Q: What does vdW-DF2 give for adsorbed AlCl3 on clean RuAl(110) (associative (non-dissociative) adsorption at 1.00 nm⁻²) (remark: at best metastable, as a reacted form is lower in r2SCAN+rVV10)?
A: The shortest bond from adsorbate Al to surface Ru is 2.72 Å.

Task: estimate the rev-vdW-DF2 result for AlCl on Ru(0001).
Answer: shortest Al–Ru bond length between adsorbate and surface 2.54 Å and intra-adsorbate Al–Cl bond length 2.10 Å